According to AM05, arsenic incorporated on the tellurium sublattice (site 2 of 2) in Cd$_{4}$STe$_{3}$ [Amm2] (1 in 12) (remark: doubtful: it includes the strain energy of another functional's geometry) has a substitution energy of 1.38 eV.
According to r²SCAN+D3(BJ), Os3O6Br5Cl [Fmm2] has an energy of mixing from OsO2Cl2 and OsO2Br2 in the I4/mmm structure of 0.156 meV/atom.
According to BLYP, tin incorporated on the silver sublattice in L1₂-ordered Pt$_{3}$Ag (1 in 8) has a density of states within about 0.4 eV of the Fermi level of 0.847 states/eV per atom.
According to r2SCAN, the Co$_{4}$Ni (110) surface [I4/m] (7.7 Å film) has a work function of 4.33 eV.
According to LDA, a neutral missing aluminum atom (14-fold site) in CaMn$_{4}$Al$_{8}$ [Immm] (26-atom cell, from the pure elements) (remark: doubtful: it includes the strain energy of another functional's geometry) has a formation energy of 2.91 eV.
According to r²SCAN+D3(BJ)-ATM, the Zr$_{2}$TiO$_{6}$ (100) surface [P4$_{2}$/mnm] (9.5 Å film) has an electron affinity of 4.45 eV.
According to r2SCAN, In$_{6}$GaBi [P4/mmm] has a lattice constant a of 4.848 Å and a lattice constant c of 8.936 Å.
At the LDA level, arsenic incorporated on the sulfur sublattice (site 2 of 3) in Rb$_{2}$Ag$_{4}$S$_{3}$ [C2/m] (1 in 12) shows a computed gap between filled and empty levels of 0.000 eV.
According to r2SCAN, the (010) surface of CaAg3Ga3 [P21/m] (6.5 Å film) has a computed band gap of 0.00 eV.
At the r2SCAN level, a neutral Ni-on-Co antisite (next to 8 Co, 2 Cu and 2 Ni) in Co4NiCu [R3] (24-atom cell, from the pure elements) shows a formation energy of 0.01 eV.
According to r2SCAN, a sheet of Zr3S2Se4 has an electron affinity of 5.15 eV.
According to r2SCAN, a neutral missing molybdenum atom in TiTaWMo [F-43m] (32-atom cell, from the pure elements) has a formation energy of 2.86 eV.
According to HSE06, neutral antisite zirconium on the titanium sublattice in Zr$_{2}$TiAl$_{3}$ [P6$_{3}$/mmc] (36-atom cell, from the pure elements) (remark: doubtful: it includes the strain energy of another functional's geometry) has a formation energy of 0.52 eV.
At the HSE06 level, a neutral missing manganese atom in Mn$_{6}$CN$_{2}$ [P-31m] (27-atom cell) shows a density of states within about 0.4 eV of the Fermi level of 0.342 states/eV per atom, a spin polarisation near the Fermi level of -24.04 %, a net spin moment of the cell of 53.46 μB and a largest spin moment on one atom of 3.368 μB.
At the BLYP level, Ba$_{2}$Ag$_{2}$S$_{2}$Se [C2/m] shows a computed smallest direct gap of 1.163 eV.
According to r²SCANh, a neutral F vacancy (site 1 of 3) in CsY2F7 [Cmmm] (40-atom cell) has a computed widest gap near the Fermi level of 6.028 eV, a computed gap between filled and empty levels of 1.653 eV, a net spin moment of the cell of 1 μB and a largest spin moment on one atom of 0.055 μB.